harmonic transition-state theory on RPBE//rev-vdW-DF2 gives CCCHCHO(ads) → CHCHCC(ads) + O(ads) on the Ir(100) surface a log10 of the forward rate coefficient in s⁻¹ at 200 °C of 2.9, a log10 of the forward rate coefficient in s⁻¹ at 300 °C of 4.6, a log10 of the forward rate coefficient in s⁻¹ at 400 °C of 5.9 and a log10 of the reverse rate coefficient in s⁻¹ per surface site at 300 °C, for unit coverages of the reacting species of 2.3. r2SCAN+rVV10 predicts that Hf0.25Zr0.75O2:Si (Pca2₁, Si on 3.12% of cation sites) (fully relaxed Zr24Hf7SiO64 supercell, one special quasi-random structure) (remark: not checked against measurements) has an ε∞ (mean) of 4.94. r²SCAN gives a Ga atom (bonded to 4 O and 1 H; to 5 O without the defect; 1.70 Å from the defect) at an O vacancy holding two H (charge 0; as two H on metals; the missing O was bonded to 1 In, 2 Ga and 1 Zn; nearest metals Ga at 1.7 Å, Zn at 1.8 Å, In at 2.2 Å, Ga at 3.1 Å and In at 3.7 Å) in non-crystalline In–Ga–Zn oxide with [In]:[Ga]:[Zn] = 2:1:1 (remark: such values missed their lab check; a learned potential made the glass) a C_Q (e²qQ/h) of ⁷¹Ga of 33.5 MHz and an EFG tensor asymmetry of 0.45. r²SCAN gives an In atom (bonded to 6 O; 2.89 Å from the defect) at interstitial H (charge -1; as a hydroxyl; nearest metals In at 2.4 Å, In at 2.5 Å, In at 2.5 Å, In at 2.9 Å and Ga at 3.2 Å) in amorphous indium gallium oxide with an atomic In:Ga ratio of 2:1 (remark: such values missed their lab check, which had only other elements; a learned potential made the glass; it may ionize in a larger cell; metals trap two of the electrons, and in HSE06 such forms are almost never as stable as charge +1; includes a lasting rearrangement of the glass) a ¹¹⁵In quadrupole coupling C_Q (eQV_zz/h) of -309 MHz and an EFG tensor asymmetry of 0.37. HISS predicts that interstitial H near the Si(001)/Si4O5N2 interface (host a-Si4O5N2, depth from interface 1: 0.0 Å, bonded neighbors: 1 Si at q = +1, 1 Si at q = -1) (remark: one site in one model; includes a wider rearrangement of the stack; its rebonding leaves an atom further out short of a bond; not converged with the cell's size; the same calculation in HSE06 missed its lab check) has an effective electron correlation energy, U_eff, of the defect in charge state 0 of 0.37 eV. LDA on r2SCAN+rVV10 geometries predicts that an MFM capacitor at 0 V (ferroelectric: Pca21 Hf0.5Zr0.5O2 (111), both electrodes: Ir (111)) (6 cation planes thick, ordered alloy, fcc Ir strained to fit the film, abrupt single-domain model, polarization counted from cubic fluorite, with 1 O added for each outermost cation at its top interface, polarized away from the top interface) (remark: not checked against measurements; includes any change in the interface's reconstruction) has an uncorrected change in energy on oxygen uptake by the stoichiometric interface, with O2 at 0 K as reference of -1.36 eV per O added. r2SCAN+rVV10 gives a Pca2_1 Hf0.5Zr0.5O2 (011) slab in vacuum (16 cation layers) (polarization along the c axis, alternating Hf/Zr layers, bare surfaces) (remark: not checked against measurements; it may have no barrier to the lower form; only metastable) a cation layer 13 effective coordination number (layers numbered from the +P face) of 6.4, a cation layer 14 effective coordination number (layers numbered from the +P face) of 6.6, a cation layer 15 effective coordination number (layers numbered from the +P face) of 6.3 and a cation layer 16 effective coordination number (layers numbered from the +P face) of 5.2. r2SCAN-D4/SMD//B3LYP-D4 with no outer waters predicts that [MoO2(C6H5O2)2](aq) + C6H6O2(aq) = [MoO(C6H4O2)(C6H5O2)2](aq) + H2O (ligand, in any protonation state: catecholate) (remark: not checked against measurements, and ωB97M-V/SMD's mean absolute error on binding constants is 9.3 log units) has a logarithm of the equilibrium constant (log_10 K) at 25 °C of 2.5. rev-vdW-DF2 gives an ordered monolayer of the carboxylic acid C5H10O2 (R-COOH → RCOO* + H*, R = butyl, H* on a surface anion) on bare ZnO(10-10) in the wurtzite structure (3.98 molecules/nm², 2 per cell) (remark: this kind of calculation missed its lab check) a SAM thickness (uncoated surface's top atom to molecules' top atom, H atoms excluded) of 5.9 angstrom. PBEsol on r2SCAN geometries predicts that an O vacancy (1.7 Å into the monoclinic HfO2(010) from the electrode's outer plane; nearest its centre are Hf at 2.0 Å, Mo at 2.1 Å and Mo at 2.2 Å) in a stack of monoclinic HfO2(010) film with Mo(110) top and bottom electrodes and 5.6 × 10¹⁴ cm⁻² of extra oxygen (remark: atoms' shifts narrowly missed their lab check; one small model of the interface) has a defect-induced Hf 4f BE shift in the initial-state approximation (one atom, 2.0 Å from the defect center) of 0.09 eV, a defect-induced Mo 3d BE shift in the initial-state approximation (one atom, 2.1 Å from the defect center) of -0.28 eV, a defect-induced Mo 3d BE shift in the initial-state approximation (one atom, 2.2 Å from the defect center) of -0.33 eV, a defect-induced Hf 4f BE shift in the initial-state approximation (one atom, 2.2 Å from the defect center) of -0.04 eV, a defect-induced O 1s BE shift in the initial-state approximation (one atom, 2.2 Å from the defect center) of 0.16 eV and a defect-induced O 1s BE shift in the initial-state approximation (one atom, 2.3 Å from the defect center) of 0.33 eV. ωB97X-D3(BJ) gives the prereaction complex for gas-phase formation of Ru(OH)2(CO)3 and HCl from Ru(OH)Cl(CO)3 and H2O by protonolysis (2S+1 = 1) a H-Cl bond distance (bond that forms during the reaction) of 2.57 angstrom and a MBO of the H–Cl bond that forms in the reaction of 0.04. optB86b-vdW predicts that a MoS2 multilayer of 5 layers in the AbA BcB CaC BcB CaC stacking order (registry given bottom first, anions in caps) (remark: not checked against measurements; this method probably binds layers somewhat too strongly) has an interlayer binding energy per interface of 25.23 meV Å⁻².